Compound	Space group	Case	Functional	Remark	Result
TlZr$_{2}$N(10-12) surface	P6$_{3}$/mmc, hexagonal	-	r²SCAN+rVV10	-	work function 3.54 eV
Sn$_{2}$Pt$_{5}$Pd(103) surface	I4mm, tetragonal	alternative termination	r2SCAN	-	surface energy 1.41 J/m2
Pt/Rh(111) under +1% strain at 150 °C and 10000 Pa	-	-	PBE	-	lowest exchange energy with the second layer 0.29 eV; barrier of O + H 0.80 eV; barrier of OH + H 0.21 eV; log10 of the cleaning time in seconds -3.34
NdLiSe$_{2}$	I4$_{1}$/amd, tetragonal	H$_\text{i}$	the study of a defect (r²SCAN+rVV10, against HSE06's band edges)	-	defect's formation energy in mid-gap, under the growth that favours it 1.21 eV
CaN$_{2}$H$_{4}$	I4$_{1}$/amd, tetragonal	-	r²SCAN+rVV10	-	volume 9.6 Å³/atom
BaNaAs(001) surface	P4/nmm, tetragonal	-	HSE06, with the vacuum from r²SCAN+rVV10	-	ionisation energy by HSE06 2.20 eV; electron affinity by HSE06 1.19 eV
Sn$_{2}$TlF$_{5}$(010) surface	P2$_{1}$/m, monoclinic	against: Si	band alignment in G0W0 (on r²SCAN's bands)	-	ionisation energy by G0W0 7.36 eV; electron affinity by G0W0 2.10 eV; barrier for electrons from silicon by G0W0 at the most stable face 2.52 eV; barrier for holes from silicon by G0W0 at the most stable face 1.42 eV; limiting barrier from silicon by G0W0 1.42 eV
LaRh2Si2	I4/mmm	(001) surface	r²SCAN+rVV10	-	surface energy 1.59 J/m2
hexagonal Al3 C3 Ho1	P6_3/mmc, hexagonal	-	r2SCAN	4f moments left out	net moment 0.00 μB/atom
Si: the Si(001) surface with 1 As, 2 B and 2 H added, structure 3444d5	-	-	PBEsol	-	energy from the start -4.30 eV
Ir$_{2}$HfLa	Cmcm, orthorhombic	spin polarization neglected	r²SCAN+rVV10	-	calculated band gap 0.00 eV
LaCuPb	F-43m	-	r2SCAN	-	net moment 0.00 μB/atom